DFT results

Calculations on HfNb2Co9 [R-3m] with r2SCAN yield a hafnium site moment of -0.33 Bohr magnetons and a niobium site moment of 0.05 Bohr magnetons. With r²SCAN+rVV10, we obtain for NpHTeI [No. 160] a neptunium site moment of 2.99 Bohr magnetons, a tellurium site moment of -0.36 Bohr magnetons and an iodine site moment of -0.05 Bohr magnetons. Calculations on PaGaRbBr6 [No. 163] with r²SCAN+rVV10 yield a protactinium site moment of 0.97 Bohr magnetons. Calculations on MnLi2NaBr6 [No. 1] with r²SCAN+U+rVV10 yield a manganese site moment of 4.05 Bohr magnetons. Calculations on GdLiFr2I6 [No. 225] with r²SCAN+rVV10 yield a gadolinium site moment of 7.00 Bohr magnetons. Calculations on USbSe [P4/nmm] with r²SCAN+rVV10 yield a uranium site moment of 2.58 Bohr magnetons, an antimony site moment of -0.05 Bohr magnetons and a selenium site moment of -0.05 Bohr magnetons. Experiment gives it an ordered moment of 1.5 μB (ZrSiS type, for U). With r²SCAN+U+rVV10, we obtain for InCrSnF6 [P3m1] a chromium site moment of 2.39 Bohr magnetons. With r²SCAN+U, we obtain for FeCr2TiO6 [P1] an iron site moment of -3.34 Bohr magnetons. Calculations on Fe3Pd4Pt [Pmma] with r2SCAN yield a platinum site moment of 0.34 Bohr magnetons. With r²SCAN+U, we obtain for VRbCs2F6 [No. 166] a vanadium site moment of 1.54 Bohr magnetons. With r2SCAN, we obtain for CrTiC [No. 189] a titanium site moment of -0.22 Bohr magnetons and a chromium site moment of 1.37 Bohr magnetons. With r2SCAN, we obtain for FeY6Se2 [No. 189] an iron site moment of 2.52 Bohr magnetons. With r2SCAN, we obtain for Ir12FeMn3 [No. 123] an iron site moment of 3.20 Bohr magnetons. With r²SCAN+U, we obtain for V3LiCs2F12 [No. 148] a vanadium site moment of 1.51 Bohr magnetons. With r²SCAN+U, we obtain for ULi4F8 [No. 62] a uranium site moment of 1.66 Bohr magnetons. With r2SCAN, we obtain for CoMnSb [No. 225] a cobalt site moment of 0.88 Bohr magnetons. Calculations on Cs2AgPuCl6 [Fm-3m] with r²SCAN+rVV10 yield a plutonium site moment of 4.68 Bohr magnetons. Calculations on CrMgP2O7 [No. 2] with r²SCAN+U yield a chromium site moment of 3.11 Bohr magnetons. Calculations on Co5MoTi4 [No. 123] with r2SCAN yield a molybdenum site moment of 0.53 Bohr magnetons. With r2SCAN, we obtain for U2CrS6 [No. 14] a chromium site moment of 2.56 Bohr magnetons and a uranium site moment of 1.69 Bohr magnetons. With r2SCAN, we obtain for EuBa8B6N12 [No. 221] a europium site moment of 6.72 Bohr magnetons. With r2SCAN, we obtain for CaSc(BO3)2 [R-3] an oxygen site moment of 0.11 Bohr magnetons. With r²SCAN+U, we obtain for Na2BiCrF8 [Cmmm] a chromium site moment of 2.38 Bohr magnetons. With r²SCAN+U+rVV10, we obtain for CrK2RbCl6 [No. 14] a chromium site moment of 2.75 Bohr magnetons. With r2SCAN, we obtain for Mg5ScY6 [No. 71] a scandium site moment of 0.08 Bohr magnetons. Calculations on PdPt4Ag [P4/mmm] with r2SCAN yield a palladium site moment of 0.20 Bohr magnetons. Calculations on Ga2Ir4NiFe [No. 123] with r2SCAN yield an iron site moment of 3.42 Bohr magnetons, a nickel site moment of 1.08 Bohr magnetons and an iridium site moment of 0.51 Bohr magnetons. With r2SCAN, we obtain for NiRh6Ir2 [P-1] a nickel site moment of 0.86 Bohr magnetons and an iridium site moment of 0.10 Bohr magnetons. Calculations on GdRb3I6 [No. 5] with r²SCAN+rVV10 yield a gadolinium site moment of 7.01 Bohr magnetons. Calculations on AgPd6Fe [No. 123] with r2SCAN yield an iron site moment of 3.56 Bohr magnetons. With r2SCAN, we obtain for RhNi3Y2P4 [No. 115] a rhodium site moment of 0.16 Bohr magnetons. With r²SCAN+U, we obtain for ScCr(BO3)2 [R-3] a chromium site moment of 2.48 Bohr magnetons.